Ca3BiP [Pm-3m] was studied in r2SCAN+rVV10, where its incompressibility equals 41 GPa.
Within r2SCAN+rVV10, MnRhSe2 [Pmm2] is found to have an incompressibility of 34 GPa.
Rb2PtC2 [P-3m1] was studied in r²SCAN, where its incompressibility equals 40 GPa.
Ta2VC2 [C2/m] was studied in r²SCAN, where its incompressibility equals 258 GPa.
Within r²SCAN, Hf2Zn2In [Cmmm] is found to have an incompressibility of 117 GPa.
C8H8N6NiS2 [P21/c] was studied in r2SCAN+rVV10, where its incompressibility equals 16 GPa.
Within r²SCAN, ZrIrPdZn [I-4m2] is found to have an incompressibility of 188 GPa.
Within r2SCAN+rVV10, YZnPS [R-3m] is found to have an incompressibility of 45 GPa.
Y4Ru3Cu [P4/mmm] was studied in r²SCAN, where its incompressibility equals 108 GPa.
Ba2SeF2 [I4/mmm] was studied in r2SCAN+rVV10, where its incompressibility equals 49 GPa.
Sc4S3 [Cmmm] was studied in r²SCAN, where its incompressibility equals 93 GPa.
Hf6MnGa2 [P-62m] was studied in r²SCAN, where its incompressibility equals 111 GPa.
Fe3Ir13 [Amm2] was studied in r²SCAN, where its incompressibility equals 320 GPa.
Within r²SCAN, Hf4RhIr2 [R-3m] is found to have an incompressibility of 180 GPa.
double perovskite Y2CoMnO6 was studied in r2SCAN+U, where its incompressibility equals 190 GPa.
Within r²SCAN, Sc3As2 [P4/m] is found to have an incompressibility of 85 GPa.